{"formula": "WSSe", "sg": "R3m", "case": "sheet, 2 layers", "xc": "PET-MAD-S 1.6+D3(BJ) (machine-learned potential)", "cleavage energy [J/m^2]": 0.52}
{"formula": "3R-molybdenum disulfide", "case": "2D form, 1L nanosheet", "xc": "PBE+D3(BJ)", "cleavage energy [J/m^2]": 0.53}
{"formula": "CuO2Sn", "sg": "P4mm, tetragonal", "case": "2D form, layer count 4", "xc": "LDA", "remark": "doubtful: it includes the strain energy of another functional's geometry", "cleavage energy [J/m^2]": 0.45}
{"formula": "ordered MoS0.5Se1.5", "sg": "Pmn21, orthorhombic", "case": "2D form, 1L nanosheet", "xc": "r2SCAN+D3(BJ)", "cleavage energy [J/m^2]": 0.44}
{"formula": "Hf3Se8V", "sg": "C2/m, monoclinic", "case": "2D form, layer count 2", "xc": "PBE+D3(BJ)", "remark": "doubtful", "cleavage energy [J/m^2]": 0.49}
{"formula": "HfTaSe4", "sg": "P2/m", "case": "sheet, 1 layer", "xc": "PBE+D3(BJ)", "cleavage energy [J/m^2]": 0.53}
{"formula": "silicon disulfide", "sg": "P21/c, monoclinic", "case": "2D form, layer count 2", "xc": "PBE+D3(BJ)", "cleavage energy [J/m^2]": 0.26}
{"formula": "Cu2S2Se2W", "sg": "P2, monoclinic", "case": "2D form, layer count 2", "xc": "PBE+D3(BJ)", "cleavage energy [J/m^2]": 0.40}
{"formula": "Bi2SeTe2", "sg": "R3m, rhombohedral", "case": "2D form, layer count 2", "xc": "RPBE+D3", "cleavage energy [J/m^2]": 0.34}
{"formula": "ordered W0.5Mo0.5Se2", "sg": "Pmmn, orthorhombic", "case": "2D form, 1L nanosheet", "xc": "PBE+D3(BJ)", "cleavage energy [J/m^2]": 0.57}
{"formula": "boron nitride", "sg": "Fmm2, orthorhombic", "case": "2D form, layer count 4", "xc": "rev-vdW-DF2", "cleavage energy [J/m^2]": 0.37}
{"formula": "Sc2SeTe2", "sg": "R-3m, rhombohedral", "case": "2D form, layer count 3", "xc": "PBE+D3(BJ)", "cleavage energy [J/m^2]": 0.50}
{"formula": "ordered SnS0.5Se1.5", "sg": "Pc, monoclinic", "case": "2D form, layer count 2", "xc": "PET-OMat-S+D3(BJ) (machine-learned potential)", "cleavage energy [J/m^2]": 0.37}
{"formula": "ordered BiOBr0.5Cl0.5", "sg": "Imma, orthorhombic", "case": "2D form, layer count 2", "xc": "MACE-MPA-0+D3(BJ) (machine-learned potential)", "cleavage energy [J/m^2]": 0.33}
{"formula": "MgO4Sn3", "sg": "Cm, monoclinic", "case": "2D form, 1L nanosheet", "xc": "PBE+D3(BJ)", "cleavage energy [J/m^2]": 0.74}
{"formula": "ordered W0.5Mo0.5O3", "sg": "Pmn21, orthorhombic", "case": "2D form, 1L nanosheet", "xc": "r2SCAN+rVV10", "cleavage energy [J/m^2]": 0.42}
{"formula": "GeSSe", "sg": "P3m1", "case": "sheet, 2 layers", "xc": "LDA", "cleavage energy [J/m^2]": 0.20}
{"formula": "Ge2RhVTe6", "sg": "R3", "case": "sheet, 1 layer", "xc": "PBE+D3(BJ)", "cleavage energy [J/m^2]": 0.49}
{"formula": "HfSSe", "sg": "P3m1, trigonal", "case": "2D form, 1L nanosheet", "xc": "LDA", "cleavage energy [J/m^2]": 0.27}
{"formula": "Hf2S6Sn", "sg": "C2/m, monoclinic", "case": "2D form, 1L nanosheet", "xc": "PBE+D3(BJ)", "cleavage energy [J/m^2]": 0.35}
{"formula": "4Hb-tantalum diselenide", "sg": "P63/mmc, hexagonal", "case": "2D form, layer count 2", "xc": "PBE+D3(BJ)", "cleavage energy [J/m^2]": 0.64}
{"formula": "Pt2Se6Sn", "sg": "C2/m, monoclinic", "case": "2D form, layer count 2", "xc": "PBE+D3(BJ)", "cleavage energy [J/m^2]": 0.48}
{"formula": "LaYTe6", "sg": "Amm2", "case": "sheet, 1 layer", "xc": "LDA", "remark": "doubtful", "cleavage energy [J/m^2]": 0.17}
{"formula": "vanadium disulfide", "sg": "P-3m1, trigonal", "case": "2D form, 1L nanosheet", "xc": "LDA", "cleavage energy [J/m^2]": 0.34}